At the HSE06 on r2SCAN geometries level, an O atom (bonded to 1 In, 1 Ga and 1 Zn; 2.73 Å from the defect) at an O vacancy holding two H (charge +2; as one H on metal and a hydroxyl; the missing O was bonded to 3 In and 1 Zn; nearest metals In at 1.8 Å, Zn at 2.0 Å, In at 2.4 Å, In at 2.6 Å and Ga at 3.5 Å) in amorphous InGaZnO4 (remark: such values missed their lab check; a learned potential made the glass; includes a lasting rearrangement of the glass) shows a ¹⁷O quadrupole coupling C_Q (eQV_zz/h) of 4.57 MHz.